DFT results

## C2 Cl1 N1 O1 (P-1, #2), under 1.5 GPa pressure
DD-RSH-CAM results
calculated energy gap: 7.12 eV

## MgAl2SnO6 (P-3m1)
SOGGA11 results
calculated energy gap: 0.73 eV

## Ca2 F1 P1 (Pmmn, #59), (001) in-plane biaxial strain of +1%
r²SCAN+D3(BJ) results
calculated energy gap: 1.48 eV

## Br3 Cu2 I3 Te1 (P1, #1)
HSE06+D3(BJ) results
remark: doubtful: this method may have relaxed the cell to another structure than the given one
calculated energy gap: 1.84 eV

## As7 B1 Ga5 In1 (R3m, #160), +3% axial strain in the [0001] direction
HISS results
calculated energy gap: 0.38 eV

## Cu2 S1 Te2 Ti1 (C2/m, #12), using the Cu2ZrSTe2 cell parameters
MS-B86bl results
calculated energy gap: 0.21 eV

## Ta2WSnTe8 (P3m1)
r²SCAN+rVV10 results
calculated energy gap: 0.00 eV

## O1 S1 Sb2 Se1 (P1, #1)
r²SCAN+D3(BJ) results
remark: doubtful: the cells may differ in a second way, such as a distortion that only some of them made, so their differences needn't come from the stated change
calculated energy gap: 1.08 eV

## InAlTe2 (C2/m)
GAM results
remark: doubtful: it relaxed to a cell whose proportions differ from the given one's by over 8%
calculated energy gap: 0.00 eV

## I1 Mg1 S1 Sb1 Se1 (C2/m, #12)
DD-r²SCANH results
calculated energy gap: 2.14 eV

## In1 Mg1 Pd1 Ru1 (F-43m, #216), (111) in-plane biaxial strain of -0.8%
optB88-vdW results
calculated energy gap: 0.00 eV

## Co3 Ir3 Mo1 Ti1 (P-4m2, #115)
PBEsol+DMFT results
calculated energy gap: 0.00 eV

## Ga2 Ge1 Se2 Sn1 (R3m, #160)
LC-ωPBE results
calculated energy gap: 3.39 eV

## zinc titanium nitride (I-42d, #122), under +2.25% shear between [001] and [100]
optB88-vdW results
calculated energy gap: 1.70 eV

## YRu2GaSi (I4mm)
MN15-L results
calculated energy gap: 0.00 eV

## NiAu2CuSn2 (Immm), +0.75% uniaxial strain along [001]
HSE06 results
calculated energy gap: 0.00 eV